RhAu2Bi4 [C2/m], neutral Rh-on-Au antisite (next to 2 Au and 6 Bi), 28-atom cell, from the pure elements; BEEF-vdW (remark: doubtful: it includes the strain energy of another functional's geometry); formation energy: -0.1 eV
ZrGe2O6 [#15], Y on the Zr site (Y_Zr), 1/4 substitution; r2SCAN; net spin moment of the cell: 1 μB; largest spin moment on one atom: 0.256 μB
RhTi2 [#63], neutral Ti vacancy (V_Ti) (next to 4 Rh and 10 Ti), supercell of 36 atoms, under titanium-rich conditions; PBEsol; formation energy: 2.3 eV
(001)-oriented RhIrLa2B2N2 surface [#115], 22.5 Å thick layer; HSE06; computed band gap: 0.0 eV